DFT results

crystal, symmetry, case, method, remark, result
formation of Mo(N(CH3)2)I3 and SiH3I from MoI4 and SiH3N(CH3)2 by gas-phase ligand exchange, -, -, transition-state theory with Eckart tunneling on ωB97M-V//ωB97X-D3(BJ), not checked against measurements, log10 of the high-pressure-limit rate constant (cm³ molecule⁻¹ s⁻¹) at 100 °C -19.1; log10 of the high-pressure-limit rate constant (cm³ molecule⁻¹ s⁻¹) at 200 °C -18.4; log10 of the high-pressure-limit rate constant (cm³ molecule⁻¹ s⁻¹) at 300 °C -17.9; log10 of the high-pressure-limit rate constant (cm³ molecule⁻¹ s⁻¹) at 400 °C -17.5
"C2H4 on Ge(100)(2×1) with a single OH and a single H on each dimer, the OH groups aligned on one side of the row", -, "coverage 0.78 per nm², reacted: 2 of its C on 1 Ge, inserted into a surface bond, and in the surface 1 Ge-Ge bond opened", RPBE-D3//r²SCAN+rVV10, not checked against measurements; other products may be lower, "energy of reactive adsorption from the gas phase, negative for exothermic adsorption -0.74 eV"
an O vacancy with added N near the interface of amorphous Al2O3 on amorphous In3GaZn2O8, -, 6.7 Å into the amorphous In3GaZn2O8 from interface 2, hybrid DFT (HSE06), one site in one model, "intrinsic atomic orbital charge, N atom, q = +4 -0.01 e"
amorphous In-Ga-Zn oxide (In:Ga:Zn = 1:4:1), -, "O atom (bonded to 2 In and 2 Ga; 3.33 Å from the defect) at an O vacancy holding two H (charge +2; as one H on metal and a hydroxyl; the missing O was bonded to 1 In, 1 Ga and 2 Zn; nearest metals Zn at 1.9 Å, Zn at 2.0 Å, Ga at 2.2 Å, In at 2.4 Å and Ga at 3.5 Å)", DFT (r2SCAN), such values missed their lab check; a learned potential made the glass; the structure isn't a minimum in HSE06, ¹⁷O quadrupole coupling constant (C_Q) -2.56 MHz; electric field gradient asymmetry parameter 0.85
Cr at the (10-11)[1-210] symmetric tilt grain boundary in hcp Ru, -, "substituting for Ru 2.3 Å from the boundary plane, one solute atom per 0.66 nm²", DFT (r2SCAN), this method missed its lab check, segregation energy relative to a substitutional site in bulk Ru (negative = favorable segregation) -0.03 eV
a single Na adatom on bare AlN(10-10), -, -, transition-state theory on PBEsol with r²SCAN+rVV10's prefactor, the same calculation in r2SCAN+rVV10 missed its lab check on barriers, jump rate per path in the next-easiest direction after the easiest at 25 °C 11 s⁻¹; jump rate per path in the next-easiest direction after the easiest at 100 °C 3000 s⁻¹; jump rate per path in the next-easiest direction after the easiest at 250 °C 1.9e+06 s⁻¹; jump rate per path in the next-easiest direction after the easiest at 400 °C 6.7e+07 s⁻¹
the third intermediate in the aqueous cleavage of the Ge-N bond of GeF3-NH2 (a cluster model of the oxidised surface of a nitride of Ge) by F⁻, -, "3 further explicit waters, etchant at 1 mol/L, associative path; at this point: adduct", B3LYP-D4/C-PCM, -, internuclear distance of the scissile Ge–N bond to the leaving group 2.004 angstrom; new-bond length d(Ge–O) 1.762 angstrom; angle between the newly formed bond and the leaving-group bond 98 degrees
non-crystalline In–Ga–Zn oxide with [In]:[Ga]:[Zn] = 2:3:1, -, "Ga atom (bonded to 4 O; 3.68 Å from the defect) at an O vacancy holding one H (charge -1; as H on metal; the missing O was bonded to 3 In; nearest metals In at 1.8 Å, In at 2.3 Å, In at 2.5 Å, Zn at 2.9 Å and Ga at 3.0 Å)", DFT (r2SCAN), "such values missed their lab check; a learned potential made the glass; metals trap two of the electrons, and in HSE06 such forms are almost never as stable as charge +1", gallium-71 quadrupolar coupling C_Q -9.7 MHz; electric field gradient asymmetry parameter 0.50
"Br adsorbed on clean Rh(100), coverage 3.5 nm⁻²", -, "reaction HBr(g) → Br(surface) + 1/2 H2(g), cell area 1.15 nm²", rev-vdW-DF2//r²SCAN+rVV10, r2SCAN+rVV10 missed its lab check, ΔE_r averaged over coverage from 0 to this value -1.97 eV
beta-trisilicon tetranitride, -, "Si_{N}-Mg_{Si} pair, N site, CN = 3 (Si), d_avg = 1.73 Å, M = 1 μB (q = +2), 0 μB (q = +1), metastable at q = +2", hybrid DFT (HSE06), -, "generalized coordinate change ΔQ, charge states +2/+1 1.76 amu^½ Å; largest atom displacement on changing charge state, +2/+1 0.23 angstrom"
cleavage of SiHCl3* into SiHCl2* + Cl* on a CoSi2(111) slab terminated by Si and pre-covered by 6.3 CH2CHCH2 per nm², -, A = 1.12 nm², rev-vdW-DF2, "not checked against measurements; the surface itself rearranges; the layer rearranges into a higher form than its reference, and a lower one may exist; an adsorbed state may be short-lived; the search may have missed a lower arrangement of the layer", reaction energy with each species adsorbed separately 1.48 eV
ordered Hf0.5Zr0.5O2, "Pc, #7", "F_{O}-C_{O} pair, polar orthorhombic phase, Hf and Zr in alternate (001) planes, charge -2, spin 1/2, on the O site with 1 Hf and 2 Zr at a mean 2.11 Å and the O site with 2 Hf and 2 Zr at a mean 2.19 Å, about C1 symmetry, nucleus: Zr with 6 O at 2.11 to 2.43 Å and 1 F at 2.14 Å, with the most spin", PBEsol on HSE06 geometries, -, Voronoi spin population of the atom 0.320 electrons
ZnTe (space group F-43m) doped with P to 1.1×10²¹ cm⁻³ (6.25% substitution of Te), -, "ordered neutral dopants, r2SCAN+rVV10 lattice parameters of the pristine host, spin-orbit coupling neglected", TASK on r²SCAN geometries, not checked against measurements, free holes per dopant 1
non-crystalline In–Ga–Zn oxide with [In]:[Ga]:[Zn] = 2:1:3, -, "O atom (bonded to 1 In, 1 Ga and 1 Zn; to 1 In, 1 Ga and 2 Zn without the defect; 3.36 Å from the defect) at an O vacancy (charge +2; the missing O was bonded to 2 In and 1 Zn; nearest metals Zn at 2.3 Å, In at 2.3 Å, In at 2.8 Å, In at 3.1 Å and In at 3.2 Å)", DFT (r2SCAN), such values missed their lab check; a learned potential made the glass, ¹⁷O quadrupole coupling constant (C_Q) 4.76 MHz; electric field gradient asymmetry parameter 0.57
"barium-doped HfO2 in the polar Pca2_1 phase, Ba on 6.25% of cation sites with compensating V_O on 3.12% of O sites", -, "(111) film, +2% epitaxial strain, one Hf30Ba2O62 SQS supercell", DFT (r2SCAN), not checked against measurements; the polar phase is strongly distorted, "one third of the trace of the static dielectric tensor at fixed strain 33.3; out-of-plane static dielectric constant at fixed strain 31.1; ε_∞ (mean) 4.62; low-frequency dielectric constant along [100], the long axis, at constant strain 22.2; ε_b at fixed strain (static) 28.5; ε_33^S (static, polar axis c) 49.3"
gaseous Mg(SiMe3)2, -, name: bis(trimethylsilyl)magnesium, ωB97M-V//ωB97X-D3(BJ), -, Si 3p contribution to the hole orbital after ionisation without geometry relaxation 61 %; Si 3s contribution to the hole orbital after ionisation without geometry relaxation 12 %; H 1s contribution to the hole orbital after ionisation without geometry relaxation 10 %; C 2p contribution to the hole orbital after ionisation without geometry relaxation 8 %; fraction of the vertically ionized orbital outside the occupied free-atom shells 7 %; root-mean-square radius of the orbital emptied on vertical ionisation 2.7 angstrom